When Al2AsSi4Y3Zn2 in R3m is calculated with r2SCAN, with independent particles, the k_film(365 nm) is 2.73 and the film refractive index at 365 nm is 3.21.
We ran r2SCAN+rVV10, from the Fermi surface on S2Sc3Se2 in C2/m and found that its average plasma frequency is 3.16 eV.
When BeMgO8Ti2V2 in C2221 (gap: own, wavelength: 589, thickness: 30) is calculated with r2SCAN+U with independent particles and r2SCAN+U's gap, the difference in optical absorption threshold between polarizations is 0.03 eV, the abs. coeff. (589 nm) is 41.48 per μm, the maximum theoretical power conversion efficiency (PCE) of a solar absorber layer 30 nm thick is 18.1 % and the ε_∞ (IPA) is 7.11.
We ran r2SCAN on B2CoRu in Cmcm and found that its elastic shear modulus is 148 GPa and its elastic modulus (E) is 383 GPa.
We ran r2SCAN+rVV10 on Cu3In6SiTe13Tl in P1 and found that its κ_lat along the a axis at 300 K from the phonon Boltzmann equation in r2SCAN is 0.83 W/m·K, its lattice thermal conductivity along the b axis at 300 K (BTE, r2SCAN) is 0.77 W/m·K, its phonon thermal conductivity along the c axis at 300 K from r2SCAN Boltzmann transport calculations is 0.73 W/m·K, its phonon MFP at 50% of cumulative κ_L at 300 K from the Boltzmann transport equation with r2SCAN is 63.5 nm, its average lattice thermal conductivity κ_L at 300 K without isotope scattering (Boltzmann transport equation, r2SCAN) is 0.77 W/m·K and its four-phonon scattering fraction for heat-carrying modes at 300 K from the Boltzmann transport equation with r2SCAN is 16.0 %.
We ran AMSET without the carriers' screening of phonons (r2SCAN's bands fitted to HSE06's, with spin-orbit coupling) on C3Lu4 in I-43d (temperature: 600, bands: hse06, carriers: electrons, doping: 19) and found that its n-type Seebeck coefficient S (10¹⁹ cm⁻³, 600 K, AMSET) is -330 μV K⁻¹, its maximum n-type power factor at 600 K (AMSET) is 11.8 μW/(cm K²), its (S²σ)_max along the best-performing axis (n-type, T = 600 K, AMSET) is 11.8 μW/(cm K²), its best-to-worst-axis S²σ ratio at 600 K from AMSET, at the electron concentration that maximizes the best-axis S²σ is 1.0 and its peak n-type ZT at 600 K with an assumed lattice thermal conductivity is 0.52.
We ran HSE06 on BC4PSi4 in R3m (remark: or more) and found that its HSE06 hole effective mass along the heaviest direction is 50 m₀.
When AsCa2CuP2Zn2 in P63mc is calculated with HSE06, the calculated energy gap is 0.91 eV.
We ran PBEsol on AlHo5In3 in P63/mcm and found that its elastic shear modulus is 36 GPa and its elastic modulus (E) is 91 GPa.
We ran r2SCAN on Ba2Ge2Pb in P4/mbm and found that its elastic shear modulus is 20 GPa and its elastic modulus (E) is 51 GPa.
We ran r2SCAN+rVV10 on Al3As4Tl in Pmn21 and found that its mean atomic volume is 24.3 Å^3/atom.
We ran PBEsol on a (11-26) slab of Ge2Te3 in R-3m and found that its work function Φ is 4.83 eV.
We ran r2SCAN on Mg5Al15O3 in P4/mmm and found that its net spin moment is 0.00 μB per atom.
When Li2O8PbSrV2 in P-4 is calculated with DD-RSH-CAM with spin-orbit coupling, the calculated smallest vertical gap relative to the band gap E_g, both from DD-RSH-CAM is 0.00 eV.
We ran r2SCAN on GaLa3O6 in Cmc21 (temperature: 300) and found that its κ_L along the highest-κ direction at 300 K (r2SCAN, BTE) is 3.99 W/m·K, its average lattice thermal conductivity κ_L at 300 K without isotope scattering (Boltzmann transport equation, r2SCAN) is 3.19 W/m·K, its four-phonon scattering fraction for heat-carrying modes at 300 K from the Boltzmann transport equation with r2SCAN is 6.9 %, its phonon MFP at 50% of cumulative κ_L at 300 K from the Boltzmann transport equation with r2SCAN is 51.8 nm, its κ_lat along the a axis at 300 K from the phonon Boltzmann equation in r2SCAN is 3.01 W/m·K and its lattice thermal conductivity along the b axis at 300 K (BTE, r2SCAN) is 2.57 W/m·K.
When B4Ba3Be4O21Si4 in Pc is calculated with G0W0 with spin-orbit coupling, the calculated energy gap is 9.27 eV.